Simulation summary

chromium phosphide (space group P-6m2) by r²SCAN → shortest Cr–P distance 2.31 Å
Ca2TiIr4Ge3 (space group P-4m2) by r²SCAN → shortest Ir–Ge distance 2.47 Å, shortest Ti–Ir distance 2.53 Å, shortest Ca–Ge distance 3.14 Å
CsW3Cl9 (space group P-3) by r²SCAN+U+rVV10 → shortest W–Cl distance 2.41 Å, shortest Cs–Cl distance 3.50 Å
Cm(CN2)F (space group Cmcm) by r²SCAN → shortest C–N distance 1.22 Å, Cm–F nearest-neighbor distance 2.47 Å